{"compound": "CuO3P", "space_group": "R-3", "method": "r2SCAN meta-GGA", "energy above the ground-state hull [meV atom⁻¹]": 73, "cohesive energy per atom [eV/atom]": 4.86, "density [g cm⁻³]": 3.08}